[HSE] Ga3Ru7 (C2/m, no. 12): DOS within ~0.2 eV of EF = 0.386 states/eV per atom
[r²SCAN] Hf4N3 (R-3m, no. 166), +3% biaxial strain in the (0001) plane, other dimensions held: DOS within ~0.2 eV of EF = 0.306 states/eV per atom, strain energy per atom = 39.75 meV atom⁻¹, mean in-plane stress σ∥ (positive = tensile) = 15.45 GPa
[WC] CoGePt3Si3 (Pm, no. 6): DOS within ~0.2 eV of EF = 0.295 states/eV per atom
[rSCAN] NiPdPt5Si2 (I-4m2, no. 119), +1% biaxial strain in the (001) plane: DOS within ~0.2 eV of EF = 0.645 states/eV per atom